formula  space group  system  theory  remark  result
Sr4ScTi3O12  Im-3m  neutral Sr-on-Ti antisite, 40-atom cell, from the pure elements  r²SCAN  -  defect formation energy 11.34 eV
BaBi2F12  P-1  O substituting for F (site 4 of 6), 1 in 24  r²SCAN+D3(BJ)  -  total spin moment per cell 1 μB; largest atomic spin magnetic moment 0.933 μB
Nb5B2P  I4/mcm, tetragonal  -  PBEsol  -  enthalpy of formation -0.84 eV per atom
FrLiPo  P4/nmm  Pt substituting for Li, 1 in 8  DSH  -  calculated widest DOS gap near the Fermi level EF 1.818 eV; calculated occupied-unoccupied gap 1.818 eV; total spin moment per cell 1 μB; largest atomic spin magnetic moment 0.627 μB
Ta3W5  P4/mmm  (110) surface, 6.8 Å film  r²SCAN  -  DOS near EF (about ±0.2 eV) 0.884 states/eV per atom
CsZnInCl6(11-20) slab  P312, trigonal  12.9 Å film  PBEsol  -  E_vac − E_VBM 7.28 eV
La3ScNi8  Cm  -  r²SCAN  -  DOS near EF (about ±0.4 eV) 0.631 states/eV per atom
NbRuCu  I4mm  (110) surface, 4.6 Å film  PBEsol  -  surface formation energy 2.19 J/m²
BaPd2Sb2  P4/nmm, tetragonal  Pb dopant on a Sb site (4-fold site), 1 in 12  optB88-vdW  doubtful: it includes the strain energy of another functional's geometry  ΔE_sub 0.40 eV
CoPt2  P-62m, hexagonal  -  PBEsol+DMFT  -  maximum long-time d-shell magnetic moment in the paramagnetic phase 1.511 μB; largest equal-time local magnetic moment of any d shell 1.879 μB; effective mass enhancement 2.458
La6IrCoPt2  R3, rhombohedral  Y dopant on a La site (site 2 of 2), 1 in 24  r²SCAN  -  DOS near EF (about ±0.4 eV) 0.759 states/eV per atom
Ga7P4As2Sb  Cm, monoclinic  neutral vacancy on the Ga sublattice (site 2 of 7), 42-atom cell  r²SCAN+rVV10  doubtful: the moment doesn't fit the electron count, so bands are partly filled on this k-mesh  total spin moment per cell 2 μB; largest atomic spin magnetic moment 0.352 μB
2H epsilon-GaSe  -  Mg dopant on a Se site (site 2 of 2), 1 in 16  HSE06  doubtful: it includes the strain energy of another functional's geometry  ΔE_sub 3.33 eV
Ba3RuSb2O6  P-3m1, trigonal  -  r²SCAN  -  DOS near EF (about ±0.4 eV) 0.305 states/eV per atom
CaNi4Ge6(001) slab  I-42m, tetragonal  8.7 Å film  MVS  -  workfunction 4.68 eV
MoPd5  Cmmm, orthorhombic  -  r²SCAN-L  -  DOS near EF (about ±0.4 eV) 0.943 states/eV per atom
Pd2NiF8  C2/m  -  PBEsol  not the ground state  atomic volume 12.1 A^3/atom
ScPt2In  P4/mmm, tetragonal  -  PBEsol  -  softest optical mode frequency at q = 0 (negative if unstable) 89.43 cm-1
MgCdZn4O6(100) slab  C2/m, monoclinic  13.0 Å film  HSE06  -  EA 3.85 eV
MgZr2N3(001) slab  Pnma, orthorhombic  4.8 Å film  PBEsol  -  workfunction 3.08 eV
TiMnPtAl  F-43m, cubic  Ag dopant on a Pt site, 1 in 8  r²SCAN+rVV10  doubtful: the moment doesn't fit the electron count, so bands are partly filled on this k-mesh  calculated occupied-unoccupied gap 0.000 eV
Sn5HgSe6  C2/m  neutral Se vacancy (site 1 of 2), 36-atom cell  PBEsol  -  DOS near EF (about ±0.4 eV) 0.238 states/eV per atom
Mo2GaC  R3m, rhombohedral  -  SevenNet-l3i5 (machine-learned potential)  -  elastic stiffness coefficient c44 54.61 GPa; polycrystalline Poisson's ratio ν (Hill average) 0.366; longitudinal sound speed in the polycrystalline material 5.308 km/s; transverse sound velocity vt of the polycrystalline aggregate 2.440 km/s; θD from elastic constants 343.8 K
Y2ScGaN4  C2/m  -  r²SCAN  -  lattice parameter a 10.75 Å; cell length b 3.268 Å; lattice constant c 5.794 Å; mass per unit volume 5.749 g cm⁻³; average distance from each atom to its closest neighbor 2.259 Å; β (conventional cell) 98.48 deg